HSE06 run on 1T-ZrTe2 [P-3m1] finished: mean density of states in a window of roughly ±0.4 eV centred on EF = 0.172 states/eV per atom
r²SCAN+SOC run on Ge6Os7Yb4 [Im-3m] finished: mean density of states in a window of roughly ±0.4 eV centred on EF = 2.062 states/eV per atom
HSE06 run on V2RhGa [I4/mmm] finished: mean density of states in a window of roughly ±0.4 eV centred on EF = 0.392 states/eV per atom
r²SCAN+SOC run on MoNbSe3Te [P-3m1], point defect Bi_Te, 1 out of 6 finished: mean density of states in a window of roughly ±0.4 eV centred on EF = 0.409 states/eV per atom